Formula & Symmetry & Case & Functional & Remark & Result \\
\hline
HfIrCu & Cmcm & +1.6% biaxial strain in the (010) plane, other dimensions held & DFT (r2SCAN) & - & near-Fermi-level density of states (DOS, window half-width ≈ 0.2 eV) 0.575 states/eV per atom; elastic strain energy 10.98 meV per atom; mean biaxial stress (tension positive) 6.589 GPa \\
RaSrBr4 & R-3m & biaxially strained by +3% in the (0001) plane & DFT (r2SCAN) & without LO-TO splitting & highest Γ-point phonon frequency 126 cm-1 \\